First-principles data

a-InGaZnO4 (cooling rate 3 K/ps), O atom (bonded to 1 Ga and 2 Zn at 1.82 to 1.94 Å), defect-free, melt-quenched sample 7 by HSE06 on r2SCAN geometries (remark: such values missed their lab check; a learned potential made the glass) -> quadrupole coupling C_Q of ¹⁷O 5.48 MHz
amorphous In-Ga-Zn-O (In:Ga:Zn = 1:4:1), O atom (bonded to 2 In and 1 Ga; to 2 In and 2 Ga without the defect; 2.41 Å from the defect) at an O vacancy holding one H (charge +1; as H on metal; the missing O was bonded to 1 In and 2 Ga; nearest metals Ga at 1.7 Å, Ga at 1.9 Å, In at 2.2 Å, Ga at 3.4 Å and In at 3.4 Å) by HSE06 on r2SCAN geometries (remark: such values missed their lab check; a learned potential made the glass) -> quadrupole coupling C_Q of ¹⁷O 4.76 MHz
amorphous In-Ga-Zn oxide (In:Ga:Zn = 10:1:1), O atom (bonded to 3 In; 3.14 Å from the defect) at an O vacancy (charge +2; the missing O was bonded to 3 In and 1 Zn; nearest metals Zn at 2.3 Å, In at 2.3 Å, In at 2.4 Å, In at 2.7 Å and Zn at 3.1 Å) by HSE06 on r2SCAN geometries (remark: such values missed their lab check; a learned potential made the glass) -> quadrupole coupling C_Q of ¹⁷O 6.43 MHz
amorphous indium-gallium oxide (1:1 In:Ga), O atom (bonded to 1 In and 3 Ga; 2.99 Å from the defect) at interstitial H (charge +1; as a hydroxyl; nearest metals Ga at 2.4 Å, In at 2.6 Å, In at 2.6 Å, In at 2.9 Å and In at 3.2 Å) by HSE06 on r2SCAN geometries (remark: such values missed their lab check; a learned potential made the glass) -> quadrupole coupling C_Q of ¹⁷O -2.24 MHz